We ran HSE06 on r²SCAN geometries on a Zn atom (bonded to 4 O; 3.85 Å from the defect) at interstitial H (charge +1; as a hydroxyl; nearest metals Zn at 2.3 Å, Ga at 2.5 Å, Zn at 2.6 Å, Ga at 2.7 Å and Zn at 3.4 Å) in InGaZnO4 (amorphous) (remark: such values missed their lab check; a learned potential made the glass) and found that its ⁶⁷Zn NMR quadrupolar coupling parameter C_Q is 17.3 MHz.